compound & symmetry & case & theory & remark & result \\
\hline
CuNb$_2$O$_6$ & C2/m & - & LDA+U & not the ground state & largest single-site spin moment (m$_{max}$) 0.677 Bohr magnetons \\
FeZnSn$_2$O$_6$ & R3 & - & HSE & - & largest single-site spin moment (m$_{max}$) 3.743 Bohr magnetons \\
C14H24CoN2O15P4 & C2/c & - & TASK & - & largest single-site spin moment (m$_{max}$) 2.762 Bohr magnetons \\
Pu$_2$O$_2$S & P$\bar{3}$m1 & under uniaxial strain of +0.8% in the [0001] direction & HSE & - & largest single-site spin moment (m$_{max}$) 4.955 Bohr magnetons; E(ε) − E(0) 0.470 meV per atom; longitudinal stress in uniaxial tension (+) or compression (−) 1.076 GPa \\